Computed values

amorphous InGaZnO4 of low density (5.53 g/cm³), O atom (neighbours Ga at 1.80 Å (which has 4 O), Zn at 1.91 Å (4 O), Zn at 2.01 Å (4 O), Zn at 2.33 Å (4 O); 2.69 Å from the defect) at interstitial H (charge -1; as H on metal; nearest metals Zn at 1.7 Å, Zn at 1.9 Å, Zn at 2.1 Å, Ga at 2.7 Å and Zn at 2.7 Å) | HSE06 ΔSCF on r2SCAN geometries (remark: not checked against measurements; a learned potential made the glass; usually not the lowest form at this charge; without the cell's charged background, about 0.2 eV higher per unit of positive charge) | O 1s BE shift vs. mean O BE of the defect-free film: -0.45 eV
GaN (wurtzite), Sc content 12.5% of cation sites, stress-free, one quasi-random Ga42Sc6N48 cell | DFT-LDA (remark: not checked against measurements) | low-frequency dielectric constant for E ⊥ c, clamped cell: 10.20 | εzz (static, z ∥ c) at constant strain: 11.60
uncovered Ru(0001) surface, reaction Cl* + SiMe3* → SiMe3Cl (ligand's removal by a reducing agent's fragment; following SiMe3Cl → SiMe3* + Cl*; the grafted Si is bonded to three Ru of the surface), 1.01 nm² cell | r2SCAN+rVV10 | zero-point energy correction to the activation energy: 0.01 eV | ΔZPE of reaction (to separated products): 0.03 eV
gaseous Te(OH)(OiPr), name: hydroxo(isopropoxo)tellurium | ωB97M-V//ωB97X-D3(BJ) | energy change on structural relaxation of the cation after vertical ionization: -0.34 eV
amorphous In-Ga-Zn oxide (In:Ga:Zn = 5:1:3), O atom (neighbours Ga at 1.82 Å (which has 4 O), Ga at 1.87 Å (3 O), Zn at 2.04 Å (5 O); 3.13 Å from the defect) at an O vacancy (charge 0; the missing O was bonded to 1 Ga and 2 Zn; nearest metals Ga at 1.6 Å, Zn at 1.7 Å, Zn at 1.8 Å, In at 3.0 Å and Ga at 3.4 Å) | r2SCAN ΔSCF (remark: not checked against measurements; a learned potential made the glass) | O 1s BE shift vs. mean O BE of the defect-free film: 0.07 eV
amorphous In-Ga-Zn oxide (In:Ga:Zn = 10:1:1), In atom (neighbours O at 2.07, 2.09, 2.21 and 2.37 Å; H at 1.78 Å; nearest metal Zn at 3.15 Å; 1.78 Å from the defect) at an O vacancy holding two H (charge 0; as two H on metals; the missing O was bonded to 3 In and 1 Zn; nearest metals In at 2.1 Å, In at 2.2 Å, Zn at 2.3 Å, In at 3.1 Å and In at 3.2 Å) | r2SCAN ΔSCF (remark: not checked against measurements; a learned potential made the glass) | In 3d BE shift vs. mean In BE of the defect-free film: -0.16 eV
amorphous oxide with a metal composition of In:Ga:Zn = 3:1:1, O atom (bonded to 2 In, 1 Ga and 1 Zn at 1.97 to 2.15 Å), defect-free, quenched sample 2 | r2SCAN meta-GGA (remark: such values missed their lab check; a learned potential made the glass) | NQCC C_Q for ¹⁷O: 2.59 MHz | asymmetry parameter η of the electric field gradient tensor: 0.52
B-for-Se substitution in a freestanding 2H-phase MoSe2 monolayer | HSE06 hybrid DFT (remark: a lower bound, as the guest's own compounds aren't counted; not checked against measurements) | neutral defect formation energy under Mo-rich conditions, with μ_B referenced to α-B: 2.33 eV | neutral defect formation energy under Se-rich conditions, with μ_B referenced to α-B: 3.48 eV